[transition-state theory on optB88-vdW//r²SCAN+rVV10] bare Cu(111) slab, dicarbonyl(cyclopentadienyl)(ethyl)ruthenium adsorbed on a full inhibitor layer of aniline (bound by aniline → C6H6N* + ½ H2; 5.4 per nm²), 1.48 nm² supercell, gas pressure 10 Pa (remark: not checked against measurements; with estimated vibrations): log10 of the equilibrium fractional coverage by the intact molecule, ignoring reactions (250 °C) = -8.8
[transition-state theory on r²SCAN+rVV10] bare Ru(0001) slab, bis(ethylcyclopentadienyl)ruthenium adsorbed on a full inhibitor layer of FC6H4NH2 (bound by FC6H4NH2 → C6H5NF* + ½ H2; 2.5 per nm²), less one molecule per cell,, 1.57 nm² supercell, gas pressure 10 Pa (remark: not checked against measurements; with estimated vibrations): log10 of the equilibrium fractional coverage by the intact molecule, ignoring reactions (250 °C) = -4.7
[transition-state theory on rev-vdW-DF2//r²SCAN+rVV10] bare W(110) slab, tetrakis(dimethylamido)hafnium adsorbed on a full inhibitor layer of benzoic acid (bound by PhCOOH → C7H5O2* + ½ H2; 2.0 per nm²), 1.48 nm² supercell, gas pressure 10 Pa (remark: not checked against measurements; with estimated vibrations): log10 of the equilibrium fractional coverage by the intact molecule, ignoring reactions (250 °C) = -8.8
[transition-state theory on r²SCAN+rVV10] bare Rh(111) slab, tetrakis(dimethylamido)hafnium adsorbed on a full inhibitor layer of (dimethylamino)trimethylsilane (bound by SiMe3(NMe2) → SiC5H14N* + ½ H2; 2.0 per nm²), less one molecule per cell,, 0.99 nm² supercell, gas pressure 10 Pa (remark: not checked against measurements; r2SCAN+rVV10's magnetism here may be an artefact; with estimated vibrations): log10 of the equilibrium fractional coverage by the intact molecule, ignoring reactions (250 °C) = -3.9
[transition-state theory on HSE06-D3(BJ)//r²SCAN+rVV10] amorphous Si3N4, surface groups: 4.3 NH2/nm² + 4.3 NH/nm², HfCl4 adsorbed on a full inhibitor layer of pinacolborane (bound by HBpin + H* → BC6H12O2* + H2; 1.7 per nm²), less one molecule per cell,, 1.16 nm² supercell, gas pressure 10 Pa (remark: not checked against measurements; one patch of a glass that a learned potential made; the slab has a lower form; with estimated vibrations): log10 of the equilibrium fractional coverage by the intact molecule, ignoring reactions (250 °C) = 0.0
[transition-state theory on optB88-vdW//r²SCAN+rVV10] amorphous Al2O3 with 7.2×10¹⁴ OH/cm², H2 adsorbed on a full inhibitor layer of butanoic acid (bound by nPrCOOH + OH* → C4H7O2* + H2O; 4.5 per nm²), 1.11 nm² supercell, gas pressure 10 Pa (remark: r2SCAN+rVV10 missed its lab check on layers' densities and losses; one patch of a glass that a learned potential made; the reference surface relaxed to a lower form; the slab has a lower form): log10 of the equilibrium fractional coverage by the intact molecule, ignoring reactions (250 °C) = -8.2
[transition-state theory on HSE06-D3(BJ)//r²SCAN+rVV10] amorphous SiO2 with 4.1 F per nm², tetrakis(ethylmethylamido)hafnium adsorbed, 1.45 nm² cell, gas at 10 Pa (remark: not checked against measurements; one patch of a glass that a learned potential made; the slab has a lower form): log10 of the equilibrium fractional coverage by the intact molecule, ignoring reactions (250 °C) = -7.1
[transition-state theory on rev-vdW-DF2//r²SCAN+rVV10] TiN (100), bare, MoCl5 adsorbed on a full inhibitor layer of iodoethane (bound by EtI → C2H5* + I*; 1.7 per nm²), 1.78 nm² supercell, gas pressure 10 Pa (remark: not checked against measurements; its electronic state is in doubt; the inhibitors move aside, over an unknown barrier; with estimated vibrations): log10 of the equilibrium fractional coverage by the intact molecule, ignoring reactions (400 °C) = 0.0
[transition-state theory on HSE06-D3(BJ)//r²SCAN+rVV10] a-Ta2O5:OH (4.7 per nm²) with O-Ru(dmpd)* from the O-H* + Ru(dmpd)2 → O-Ru(dmpd)* + Hdmpd step, H2 adsorbed, 1.27 nm² supercell, gas pressure 10 Pa (remark: not checked against measurements; one patch of a glass that a learned potential made; the precursor's own reaction is doubtful; the reference surface relaxed to a lower form; the slab has a lower form): log10 of the equilibrium fractional coverage by the intact molecule, ignoring reactions (250 °C) = -7.2
[transition-state theory on optB88-vdW//r²SCAN+rVV10] Si0.5Ge0.5(100)-2×1 surface with one chlorine atom bonded to each end of every dimer, (tert-butyl)phosphine adsorbed, 1.22 nm² supercell, gas pressure 10 Pa (remark: not checked against measurements; a lower, reacted state exists; one random arrangement of the alloy): log10 of the equilibrium fractional coverage by the intact molecule, ignoring reactions (250 °C) = -10.3
[transition-state theory on r²SCAN+rVV10] amorphous HfO2 with 6.7×10¹⁴ OH/cm², MoCl5 adsorbed on a full inhibitor layer of trimethoxy(propyl)silane (bound by Si(nPr)(OMe)3 + H* → SiC5H13O2* + CH4O; 2.5 per nm²), 1.19 nm² supercell, gas pressure 10 Pa (remark: not checked against measurements; one patch of a glass that a learned potential made; with estimated vibrations): log10 of the equilibrium fractional coverage by the intact molecule, ignoring reactions (400 °C) = -8.7
[transition-state theory on rev-vdW-DF2//r²SCAN+rVV10] OH-terminated a-MoO3 (4.1 OH/nm²) as a model for molybdenum native oxide, H2 adsorbed on a full inhibitor layer of butylphosphonic acid (bound by BuPO3H2 + OH* → PC4H10O3* + H2O; 3.4 per nm²), 1.46 nm² supercell, gas pressure 10 Pa (remark: r2SCAN+rVV10 missed its lab check on layers' densities and losses; one patch of a glass that a learned potential made; the reference surface relaxed to a lower form): log10 of the equilibrium fractional coverage by the intact molecule, ignoring reactions (250 °C) = -7.6
[transition-state theory on HSE06-D3(BJ)//r²SCAN+rVV10] Si(100)-(2×1), with one H on each dimer atom, carrying the product of Si-H* + Ru(dmpd)2 → Si-Ru(dmpd)* + Hdmpd (with further changes of bonds), H2 adsorbed, 1.18 nm² supercell, gas pressure 10 Pa (remark: not checked against measurements; includes a rearrangement of the surface; the precursor's own reaction is doubtful): log10 of the equilibrium fractional coverage by the intact molecule, ignoring reactions (250 °C) = -9.5
[transition-state theory on optB88-vdW//r²SCAN+rVV10] bare Mo(110) slab, (cyclopentadienyl)indium adsorbed on a full inhibitor layer of butanethiol (bound by BuSH → C4H9S* + ½ H2; 5.9 per nm²), less one molecule per cell,, 1.54 nm² supercell, gas pressure 10 Pa (remark: not checked against measurements; with estimated vibrations): log10 of the equilibrium fractional coverage by the intact molecule, ignoring reactions (250 °C) = -8.5
[transition-state theory on r²SCAN+rVV10] adsorbate-free (010) face of NiSi (Miller indices referred to the Pnma cell with b shortest), tetrakis(dimethylamido)hafnium adsorbed on a full inhibitor layer of aniline (bound by aniline → C6H6N* + H*; 2.7 per nm²), 1.13 nm² supercell, gas pressure 10 Pa (remark: not checked against measurements; the slab has a lower form; with estimated vibrations): log10 of the equilibrium fractional coverage by the intact molecule, ignoring reactions (250 °C) = -5.9
[transition-state theory on optB88-vdW//r²SCAN+rVV10] bare Co(0001), H2 adsorbed on a full inhibitor layer of acetic acid (bound by AcOH → C2H3O2* + ½ H2; 6.8 per nm²), 1.47 nm² cell, gas at 10 Pa (remark: r2SCAN+rVV10 missed its lab check on layers' densities and losses; includes a rearrangement of the surface): log10 of the equilibrium fractional coverage by the intact molecule, ignoring reactions (250 °C) = -12.5
[transition-state theory on r²SCAN+rVV10] Ge(100)-(2×1), with one H on each dimer atom, MoO2Cl2 adsorbed, 1.28 nm² cell, gas at 10 Pa (remark: not checked against measurements): log10 of the equilibrium fractional coverage by the intact molecule, ignoring reactions (250 °C) = -8.8
[transition-state theory on r²SCAN+rVV10] OH-covered wurtzite CoO(0001) (5.7 bridging OH/nm²) as a model for the native oxide on Co, (1-ethyl-1,4-cyclohexadiene)(ethylbenzene)ruthenium adsorbed, 1.40 nm² supercell, gas pressure 10 Pa (remark: not checked against measurements; crowded by its periodic images): log10 of the equilibrium fractional coverage by the intact molecule, ignoring reactions (250 °C) = -5.0